Calculated properties

YNbO₄ (yttrium orthoniobate) in Cmc2₁ by HSE => formation energy -3.21 eV/atom
HfMo₂O in Cmmm by GGA-PBEsol => formation energy -0.65 eV/atom
Sc₄C₃ in I4̄3d by GGA-PBEsol => formation energy -0.56 eV/atom
Ta8Co3C in P422 by DFT-LDA (remark: doubtful: it includes the strain energy of another functional's geometry) => formation energy -0.20 eV/atom
GeSi₃C₆ in Cm by DFT-LDA => formation energy 0.51 eV/atom
Fr2NaTlF6 in Fm-3m by PET-MAD-S 1.6 (machine-learned potential) => formation energy -2.75 eV/atom
HfZrV2Ge2 in I4mm by optB88-vdW (remark: doubtful: it includes the strain energy of another functional's geometry) => formation energy -0.60 eV/atom
ScCoZn in Imma by HSE => formation energy -0.06 eV/atom
LaAgGa₂ in R3̄m by DFT-LDA (remark: doubtful: it includes the strain energy of another functional's geometry) => formation energy -0.47 eV/atom
YRhTe in F4̄3m by r²SCAN => formation energy -1.26 eV/atom
TaW₂Ru₂ in I4/mmm by r²SCAN => formation energy 0.11 eV/atom
MgRuCoSi in F4̄3m by GGA-PBEsol => formation energy -0.35 eV/atom
La₂SnSe in P4/mmm by HSE => formation energy -1.57 eV/atom
YAg4In in F-43m by revTPSS (remark: doubtful: it includes the strain energy of another functional's geometry) => formation energy -0.26 eV/atom
Ba₂C₂Te in C2/m by WC => formation energy -0.68 eV/atom
TiTe2 in Pbcn by r2SCAN+SOC (remark: doubtful: it includes the strain energy of another functional's geometry) => formation energy -0.72 eV/atom; vs measured: TiTe2 (P-3m1): formation enthalpy = -50.9 kcal/mol